Simulation summary

Within r2SCAN, the (001) surface of Be4SiN4 (Cm) (remark: may be polar) is found to have a surface formation energy of 2.2 J/m².
Within r2SCAN+rVV10, Cr3TeSe2(010) (Cmcm, orthorhombic) is found to have a surface formation energy of 0.7 J/m².
Within r2SCAN+rVV10, BaCuCdAlSe4(110) (I-4, tetragonal) is found to have a surface formation energy of 0.6 J/m².
The (101) surface of Be2SiSe4 (I-4) was studied in r2SCAN+rVV10 (remark: may be polar), where its surface formation energy equals 0.8 J/m².
Within r2SCAN, Co2Ga3(01-12) (P-3m1, trigonal) is found to have a surface formation energy of 1.6 J/m².
Within r2SCAN+rVV10, CuFe2O2F4(201) (P42/mnm, tetragonal) is found to have a surface formation energy of 1.1 J/m².
The (130) surface of Hf2Si (Fddd) was studied in r2SCAN, where its surface formation energy equals 2.3 J/m².
Within r2SCAN, V2P(010) (Amm2, orthorhombic) is found to have a surface formation energy of 2.2 J/m².
Within r2SCAN, γ′-Ni4N(211) is found to have a surface formation energy of 1.9 J/m².
MnCu2(110) (I4/mmm, tetragonal) was studied in r2SCAN, where its surface formation energy equals 1.6 J/m².
VN(10-11) (P63/mmc, hexagonal) was studied in r2SCAN, where its surface formation energy equals 2.4 J/m².
Cu3GeO4(10-1) (C2/m, monoclinic) was studied in r2SCAN, where its surface formation energy equals 0.8 J/m².
The (001) surface of CoGe (P21/c) was studied in r2SCAN, where its surface formation energy equals 1.1 J/m².
Within r2SCAN, MnFeB(112) (Ima2, orthorhombic) is found to have a surface formation energy of 2.4 J/m².
The (110) surface of BiTaCl8 (C2/c) was studied in r2SCAN+rVV10 (remark: perhaps lowered by a distortion), where its surface formation energy equals 0.0 J/m².
Bi2Po2S(0001) (R-3m, rhombohedral) was studied in r2SCAN+D4, where its surface formation energy equals 0.1 J/m².
Ni12Ga7GeAs4(01-1) (P1, triclinic) (no spin) was studied in r2SCAN, where its surface formation energy equals 1.4 J/m².
Ta6C5(10-1) (C2/m, monoclinic) was studied in r2SCAN, where its surface formation energy equals 2.0 J/m².
Sm3S4(100) (I-43d, cubic) was studied in r2SCAN, where its surface formation energy equals 0.7 J/m².
Within r2SCAN, Fe9Si(101) (I41/a, tetragonal) is found to have a surface formation energy of 2.5 J/m².
Within r2SCAN, La2TiNbO3N3(02-21) (R3, rhombohedral) is found to have a surface formation energy of 1.4 J/m².
VS2(110) (I-4m2, tetragonal) was studied in r2SCAN+rVV10 (remark: perhaps lowered by a distortion), where its surface formation energy equals 0.4 J/m².
Within r2SCAN, the (100) surface of SrCa2LaNiFeNb2O12 (Cc) is found to have a surface formation energy of 1.1 J/m².
Within r2SCAN+U, La7Mo7O30(11-20) (R-3, rhombohedral) is found to have a surface formation energy of 0.5 J/m².